Simulation summary

PBE predicts that Ta3N5 (Cmcm) (-1.6% biaxial strain in the (001) plane) has a longest distance from N to its first shell of neighbours of 2.251 Å and a strain normal to the (001) plane of 1.302 %.
PBEsol predicts that Ca3SiSe (Imma, #74) (-1% biaxial strain in the (001) plane) has a lowest optical phonon at the zone centre (negative if imaginary) of -66.59 cm⁻¹.